First-principles data

With vdW-DF-C09, we obtain for orthorhombic Ga3Au6Nb2Ta (Cmmm) (remark: doubtful: it includes the strain energy of another functional's geometry) an energy of mixing from NbAu2Ga and TaAu2Ga in the P4/mmm structure of -1.050 meV/atom.